Simulation summary

B-doped Σ9 (221)[1-10] symmetric tilt grain boundary in fcc Cu, interstitial, 2.61 solute atoms per nm²
functional: r2SCAN
shortest B-Cu contact: 2.03 Å
net Bader charge of the B solute atom: -0.34 e
expansion normal to the boundary relative to the clean boundary: 0.13 Å